Computed values

Formula	Functional	Remark	Valence-band edge of the film above that of the substrate [eV]	Conduction-band edge of the film above that of the substrate [eV]
rhombohedral CaCO3(10-14)/orthorhombic InOF(100)	r2SCAN+rVV10 with HSE06 band edges	-	1.31	5.30
cubic C(110)/trigonal Te(10-10)	r2SCAN+rVV10 with HSE06 band edges	-	-1.57	3.33
cubic HoAuSn(110)/cubic InP(110)	r2SCAN+rVV10 with HSE06 band edges	4f levels left out	1.15	-0.192
orthorhombic BiGaO3(010)/trigonal SiO2(10-10)	r2SCAN+rVV10 with HSE06 band edges	-	1.37	-3.56
trigonal SrMg2N2(10-11)/hexagonal BN(0001)	r2SCAN+rVV10 with HSE06 band edges	-	3.54	0.971
tetragonal HgCdTe2(100) [zincblende (110)]/cubic InP(110)	r2SCAN+rVV10 with HSE06 band edges	-	0.435	-0.515
tetragonal AuI(001)/cubic AlSb(110), coincidence cell 2	r2SCAN+rVV10 with HSE06 band edges	-	-0.281	0.267
orthorhombic PtGeSe(010)/tetragonal ZnGa2Te4(001), coincidence cell 3	r2SCAN+rVV10 with HSE06 band edges	-	0.0189	-0.623
monoclinic TiS3(001)/cubic Si(100), coincidence cell 3	r2SCAN+rVV10 with HSE06 band edges	-	-0.103	-0.132
cubic CdSe(110)/cubic CsBr(110)	r2SCAN+rVV10 with HSE06 band edges	-	1.84	-2.33
tetragonal NbBO4(100)/hexagonal MoTe2(0001)	r2SCAN+rVV10 with HSE06 band edges	-	-3.64	-0.545
P2/c GdTaO4(001) on P63mc InN(10-10)	r2SCAN+rVV10 with HSE06 band edges	4f levels left out	-2.10	2.82